Calculated properties

crystal	symmetry	case	functional	remark	result
Sc2GeS	P63/mmc	-	r²SCAN	without LO-TO splitting	highest Γ-point phonon frequency 313 cm-1
Ni₂CoPt₆Cd₃	No. 12	-	r²SCAN	doubtful: the result may have an error that comes from the set-up or the analysis	lowest zone-center optical phonon frequency (negative if imaginary) -200.9 cm-1
AlZr₂C	No. 12	-	HSE06	-	cell volume per atom 17.2 Å³ per atom
LiCaSr	No. 129	-	HSE06	-	calculated band-gap energy 0.00 eV
Lu₄Sr₃O₉	No. 155	-	r²SCAN+D3(BJ)-ATM	-	cell volume per atom 15.2 Å³ per atom
InB₅P₆	No. 146	-	PBEsol	-	electron band mass 0.33 m₀
CoBi2O6	P-31m	+1.6% uniaxial strain along [0001]	r²SCAN	-	lowest zone-center optical phonon frequency (negative if imaginary) 31.92 cm-1
In₂Zn₂MgSe₆	No. 1	biaxial ε_∥ = +1%, (100) plane	r²SCAN	-	lowest zone-center optical phonon frequency (negative if imaginary) 46.88 cm-1